{"formula": "TiAl₂MgO₆", "sg": "R3, No. 146", "case": "uniaxially strained by -1.2% along [0001]", "xc": "DD-RSH-CAM", "calculated band gap Eg [eV]": 7.29}
{"formula": "Ti₄GeC₂S", "sg": "P6̄m2, No. 187", "xc": "r2SCAN+rVV10", "volume [Å³/atom]": 12.8}
{"formula": "Sb2O5", "sg": "Fdd2", "case": "+1% biaxial strain in the (001) plane", "xc": "r2SCAN+D3(BJ)-ATM", "mean electronic dielectric constant ε∞": 3.961, "directionally averaged long-wavelength refractive index": 1.990, "measured": "unstrained Sb2O5 (C2/c): refractive index 2 (at 589 nm)"}
{"formula": "CuAu₂SbS₄", "sg": "I4̄2m, No. 121", "xc": "r²SCAN", "density of states N(E) averaged over approximately EF ± 0.2 eV [states/eV per atom]": 0.258}
{"formula": "IrGa2", "sg": "Fm-3m", "xc": "SCAN", "calculated band gap Eg [eV]": 0.00}
{"formula": "AgBa₂Sb", "sg": "R3m, No. 160", "xc": "PET-MAD-S 1.6+D3(BJ) (machine-learned potential)", "remark": "without LO-TO splitting", "highest-frequency Γ mode without LO–TO splitting [cm⁻¹]": 118}
{"formula": "Al₂Fe₂Re₃Cr", "sg": "Fmmm, No. 69", "xc": "optB88-vdW", "density of states N(E) averaged over approximately EF ± 0.4 eV [states/eV per atom]": 0.930}
{"formula": "Ge₅S₄Te", "sg": "I4̄m2, No. 119", "xc": "PBEsol", "remark": "without LO-TO splitting", "highest-frequency Γ mode without LO–TO splitting [cm⁻¹]": 208}
{"formula": "Al5P2As3", "sg": "I-4m2", "xc": "PBEsol+D3(BJ)", "remark": "doubtful: it includes the strain energy of another functional's geometry", "enthalpy of formation [eV atom⁻¹]": -0.41}
{"formula": "Zn₂TiSb", "sg": "I4̄m2, No. 119", "case": "in the unit cell of ZrZn₂Sb", "xc": "r²SCAN", "300 K lattice-scattering resistivity in the basal plane [μΩ cm]": 37.07, "phonon-limited resistivity along the c axis at 300 K [μΩ cm]": 63.31, "λ": 0.457, "electron mean free path at 300 K [nm]": 4.281}
{"formula": "H₅NBr₂", "sg": "Imm2, No. 44", "case": "pressurized to 4 GPa", "xc": "DD-r2SCANH", "remark": "doubtful: the step to a band edge, which was taken from another method's bands, may not hold here", "calculated band gap Eg [eV]": 7.56}
{"formula": "ScK₃Cl₆", "sg": "R3̄, No. 148", "case": "uniaxially strained by +2.4% along [0001]", "xc": "r²SCAN", "strain energy Es [meV/atom]": 0.943, "tension-positive uniaxial stress [GPa]": 0.415}
{"formula": "PtPbS2Se", "sg": "C2/m", "xc": "HSE06", "remark": "doubtful: it includes the strain energy of another functional's geometry", "enthalpy of formation [eV atom⁻¹]": -0.20}
{"formula": "Ag₃As₁₁", "sg": "Cm, No. 8", "case": "biaxial ε∥ = -1%, (001) plane", "xc": "HSE06", "lattice parameter a [Å]": 14.07, "unit-cell edge length b [Å]": 8.080, "c [Å]": 7.088, "theoretical density [g/cc]": 5.462, "mean nearest-neighbor separation [Å]": 2.464, "shortest Ag nearest-neighbour distance [Å]": 2.585}
{"formula": "HfCu₂Rb₂S₄", "sg": "C222, No. 21", "xc": "HSEsol", "volume [Å³/atom]": 23.7}
{"formula": "Cu₂YGe₂", "sg": "I4/mmm, No. 139", "xc": "r²SCAN", "room-temperature resistivity [μΩ cm]": 14.1}